Calculated properties

CoAl2 (Cmcm) was studied in LDA (VWN), where its density of electronic states g(E) within roughly 0.2 eV on either side of the Fermi level equals 0.449 states/eV per atom. Within r2SCAN+SOC, Mo (Ibam) is found to have a density of electronic states g(E) within roughly 0.2 eV on either side of the Fermi level of 1.015 states/eV per atom. Within PBEsol, ZrFe2Ga (Fm-3m) (remark: without LO-TO splitting) is found to have a highest optical phonon frequency at Γ of 254 1/cm. Ti3Pt2PdIn2Al (Amm2) was studied in PBEsol (remark: doubtful: the average over energy may be far from the value at the Fermi level itself, and can even change the other way), where its density of electronic states g(E) within roughly 0.2 eV on either side of the Fermi level equals 0.713 states/eV per atom. Na2ThBr6 (P-31m) was studied in vdW-DF2, where its cell volume per atom equals 35 A^3/atom. MgScNi4 (F-43m) was studied in vdW-DF2 (remark: doubtful: it includes the strain energy of another functional's geometry), where its formation energy per atom equals -0.4 eV atom⁻¹. Within HSE12s, L10 CoPt (P4/mmm) is found to have a calculated energy band gap of 0.0 eV. Measurements on CoPt (phase not stated) find a band gap of 0 eV (metallic, no gap). LiBaAs (P-6m2) was studied in PBEsol, where its cell volume per atom equals 26 A^3/atom.